Calculated properties

| compound | symmetry | case | method | remark | ionization potential [eV] |
|---|---|---|---|---|---|
| monoclinic ZnGePAs | Cc | (010) surface, 7.8 Å film | r²SCAN+D3(BJ) | - | 5.35 |
| monoclinic BaVAs2O8 | C2/m | (100) surface, 8.2 Å film | r²SCAN | - | 6.85 |
| orthorhombic barium triselenide (BaSe3) | Cmcm | (001) surface, 5.8 Å film | r²SCAN+D4 | - | 4.95 |
| InSb2S4F | - | Sb-site As (5-fold site) in a sheet, 1 in 8 | HISS | doubtful | 6.73 |
| Rb2NaRhF6 | Fm-3m | (110) surface, 6.0 Å film | HISS | - | 7.44 |
| Sn2GeS2Se4 | - | freestanding sheet | MS2 | - | 6.17 |
| SrGe2I6 | - | freestanding sheet | GGA-PBEsol | - | 6.04 |
| orthorhombic AcBr2I | Cmcm | (010) surface, 12.2 Å film | TASK | - | 6.94 |